| formula | symmetry | method | a-axis length [Å] | unit cell dimension b [Å] | c lattice constant [Å] | density [g cm⁻³] | ⟨d$_{NN}$⟩ [Å] | β (conventional cell) [°] |
|---|---|---|---|---|---|---|---|---|
| CuAuBi$_{2}$S$_{4}$ | Pm, no. 6 | PBEsol | 6.385 | 4.002 | 6.985 | 7.507 | 2.453 | 90.36 |